{"formula": "isolated slab with 6 metal-atom layers built from bulk ferroelectric Pca21 HfO2 in the (100) orientation", "case": "polar axis c, 1×2 cell, bare, doped with 1 Y for Hf and 1 interstitial H per 51 Å² cell, dopants in the middle layers", "xc": "r2SCAN+rVV10", "remark": "not checked against measurements; the doped film is only metastable", "average effective coordination number of Y": 6.7, "avg. bond length (Y) [Å]": 2.271, "⟨q_Bader⟩ of Y [e]": 2.25, "d_min(Y–H) [Å]": 2.55, "average change in host bond vectors far from the dopant sites [Å]": 0.05}